First-principles data

InHCl2 in P4/mmm by PBE → lattice constant a 5.138 Å, lattice constant c 3.773 Å, density 3.113 g/cm³, mean distance to the nearest neighbour 2.228 Å, mean distance from Cl to its 2 nearest neighbours 2.569 Å
tetragonal PtPd2NiSi2 in No. 115, Ag_{Pt}, 1 of 4 replaced by BLYP → density of states within about 0.4 eV of the Fermi level 0.459 states/eV per atom